{"compound": "m-HfO2", "system": "(F_O + V_O) complex, charge 0, spin 1/2, on the O site with 4 Hf at a mean 2.20 Å and the O site with 3 Hf at a mean 2.08 Å, about C1 symmetry, nucleus: Hf with 5 O at 2.09 to 2.22 Å and 1 F at 2.21 Å, with the most spin", "method": "HSE06 hybrid DFT", "remark": "hardly checked against measurements for such a metal; the orbital term is left out, and may be large; the isotropic part lacks core polarization", "smallest-magnitude principal value of the ¹⁷⁷Hf hyperfine tensor [MHz]": 3.32, "hafnium-177 hyperfine interaction tensor eigenvalue with the middle absolute value [MHz]": -15.3, "hafnium-177 hyperfine interaction tensor eigenvalue farthest from zero [MHz]": -27.5}